Simulation summary

We ran r2SCAN+rVV10 on VS3 (P2_1/m) and found that its average volume per atom is 17.8 Å^3/atom.
When Rb2Pb2O3 (I213) is calculated with r2SCAN+rVV10, the average volume per atom is 23.2 Å^3/atom.